DFT results

crystal	symmetry	method	remark	energy of formation [eV/atom]
hexagonal EuCo6Sn6	#191	PBE+U	-	-0.09
rhombohedral SbTaC2	#160	r2SCAN+rVV10+SOC	doubtful: it includes the strain energy of another functional's geometry	0.52